{"formula": "InGaZnO4", "sg": "P2/m", "case": "Sn on In's site next to W on In's site, with its cations ordered, on the In site with 6 O neighbours at a mean 2.19 Å and the In site with 6 O neighbours at a mean 2.19 Å, net spin 1 μB at charge +3 and 2 μB at charge +2, in a metastable form at charge +3", "xc": "HISS", "remark": "the pair isn't bound at some charges; this method missed its lab check", "transition level above valence band (+3/+2) [eV]": 2.64, "transition level below conduction band (+3/+2) [eV]": 1.40}
{"formula": "amorphous In-Ga-Zn oxide (In:Ga:Zn = 2:1:3)", "case": "Zn atom (bonded to 4 O; 3.85 Å from the defect) at an O vacancy holding two H (charge 0; as two H on metals; the missing O was bonded to 4 In; nearest metals In at 2.2 Å, In at 2.3 Å, In at 2.4 Å, In at 2.8 Å and Zn at 3.0 Å)", "xc": "HSE06 on r²SCAN geometries", "remark": "such values missed their lab check; a learned potential made the glass", "quadrupole coupling C_Q of ⁶⁷Zn [MHz]": -14.7}